crystal & symmetry & theory & remark & surface energy γ [J m-2] \\
\hline
cubic AlMg$_3$Rh$_4$(100) slab & Im$\bar{3}$m & r²SCAN & - & 2.0 \\
monoclinic AlNaP$_3$Sr$_2$(110) slab & C2/m & r2SCAN+rVV10 & may be polar & 0.9 \\
monoclinic B$_3$O$_6$Sc(10$\bar{1}$) slab & C2 & r²SCAN & - & 0.8 \\
rhombohedral Bi$_{10}$Se$_3$(0001) slab & R$\bar{3}$m & r2SCAN+D4 & - & 0.2 \\